{"compound": "Cd-Cu-Al compound CdCuAl2", "space_group": "P-3m1", "method": "PBE", "N(E) within ~0.2 eV of EF [states/eV per atom]": 0.350, "avg. Fermi velocity vF [10⁵ m/s]": 9.909}
{"compound": "tantalum tungsten carbide (Ta3W2C5)", "space_group": "R-3m", "system": "under 6 GPa", "method": "r2SCAN", "remark": "doubtful", "N(E) within ~0.2 eV of EF [states/eV per atom]": 0.308}
{"compound": "ReWS4", "space_group": "Pm", "method": "PBE+D3(BJ)", "N(E) within ~0.2 eV of EF [states/eV per atom]": 0.450}
{"compound": "Co-Cu-Al compound CoCuAl", "space_group": "Imma", "method": "WC", "N(E) within ~0.2 eV of EF [states/eV per atom]": 0.574, "electron spin polarization in an energy window around EF [%]": -27.35, "maximum spin magnetic moment on a single atom [μ_B]": 0.950}
{"compound": "HfTiGeSi3", "space_group": "C2", "system": "[001]–[010] shear strain: +4.5%", "method": "LDA", "N(E) within ~0.2 eV of EF [states/eV per atom]": 0.336, "energy relative to the unstrained structure [meV atom⁻¹]": 7.319, "τ_shear [GPa]": 3.529}
{"compound": "W-Ni compound W3Ni2", "space_group": "I4/mmm", "method": "r2SCAN", "remark": "doubtful", "N(E) within ~0.2 eV of EF [states/eV per atom]": 0.344}
{"compound": "Mn3FeSi4", "space_group": "R3", "system": "+1.5% shear strain between [0001] and [11-20]", "method": "revPBE", "N(E) within ~0.2 eV of EF [states/eV per atom]": 1.112, "energy relative to the unstrained structure [meV atom⁻¹]": 1.016, "τ_shear [GPa]": 1.949}
{"compound": "cobalt palladium silicide (Co2PdSi6)", "space_group": "P-3m1", "method": "r2SCAN", "N(E) within ~0.2 eV of EF [states/eV per atom]": 0.236}